Calculated properties

With HSE06 with spin-orbit coupling, we obtain for Nb8SrO14 in Pbam a calculated VBM–CBM gap of 0.92 eV.

With r²SCAN+U, we obtain for Ti2Rb2O5 in C2/m a crystal density of 3.84 g/cc and an energy relative to competing phases of -8 meV atom⁻¹.

With HSE, we obtain for Ag2SrSiSe4 in I-42m a calculated VBM–CBM gap of 0.94 eV.

With r²SCAN, we obtain for Ti3Nb3N in Fd-3m a net magnetic moment μ of 0.00 Bohr magnetons per atom.

Calculations on Bi2Ca3Te6 in R-3m with r²SCAN yield a formation energy of the most stable exchange antisite pair of 0.35 eV.

Measurements on SiC (P63mc) find an electronic permittivity of 6.51 (2H, in the basal plane). Calculations on 2H-SiC in P63mc with r²SCAN yield a r2SCAN-calculated ε_inf of 6.59.

With r²SCAN, we obtain for ZnAlPS in R3m a B0 of 83 GPa.

With r²SCAN, we obtain for Rh3NiDy4 in Pmmm a B0 of 113 GPa.

Calculations on Sn3Rb2O7 in P-1 with r²SCAN yield a net magnetic moment μ of 0.00 Bohr magnetons per atom.

With r²SCANh, we obtain for MoSn4Cd3Cu8Te8Se8 in Imm2 a max. atomic moment of 1.13 μ_B and a μ0M of 0.02 T.

Calculations on Ag4TeO5 in C2/c with r²SCAN yield a r2SCAN-calculated ε_inf of 6.72.

Calculations on CdTlCl3 (111) in Pnma with r²SCAN+rVV10 yield a specific surface energy of 0.36 J m-2.

Calculations on Pd3SrO4 (211) in Pm-3n with r²SCAN yield a specific surface energy of 1.36 J m-2.

Calculations on a neutral vacant Y site (Va_Y) in In5Pt3Y2 in Cmc21 (Y-rich conditions) with r²SCAN yield an E_form of 2.64 eV.

Calculations on CuSbS3 in P21/c with HSE yield an average volume per atom of 23.8 Å³/atom.

With r²SCAN, we obtain for S at an interstitial site (S_i) in Ti7SiN8 in Fm-3m (remark: with the framework broken) a S–host binding energy for a single guest atom of -5.55 eV.

With r²SCAN, we obtain for the (001) surface of Rb2Te3O7 in P-1 (remark: about 0.7 eV more on a face of like energy) a CBM depth below vacuum (semi-local functional) of 1.33 eV and an ionisation potential from a semi-local functional of 4.97 eV.

With LDA, we obtain for Ir2Bi5O12 in C2/m (compare: mixture) a LDA equilibrium volume of 13.98 Å³/atom, a LDA-calculated formation enthalpy ΔHf at 0 K of -1.339 eV atom⁻¹ and a maximum atomic moment m_max within the LDA of 0.00 μ_B.

When Tc (P63/mmc) is measured, the shear modulus is 123 GPa (hcp, polycrystal, 298 K) and the Young's modulus is 322 GPa (hcp, polycrystal, 298 K). Calculations on hcp Tc in P63/mmc with r²SCAN+rVV10 yield a G of 137 GPa and a Young's modulus of elasticity of 359 GPa.

With r²SCAN, against HSE06's band edges, we obtain for Ni substituting for Ga (Ni_Ga) in β-Ga2O3 in C2/m a donor depth below Ec of 2.56 eV, a defect acceptor level above the valence band edge of 2.27 eV, a depth of the deepest CTL from the closest band edge of 1.91 eV, a defect-related photoluminescence (PL) peak energy of 1.41 eV and a classical capture barrier of 0.58 eV.

With r²SCAN, we obtain for IrCeSi2 in Cmcm a G of 55 GPa and a Young's modulus of elasticity of 144 GPa.

With r²SCANh, we obtain for In3AsSe3 in R3m a calculated VBM–CBM gap of 1.48 eV.

With G0W0 from r²SCAN, we obtain for AlYSiO5 in Pbam a calculated direct–fundamental quasiparticle gap difference (G₀W₀, electron–hole interaction neglected) of 0.02 eV.

With r²SCAN+rVV10, we obtain for the (101) surface of K2SnSe3 in P-1 a VBM depth below vacuum of 5.13 eV.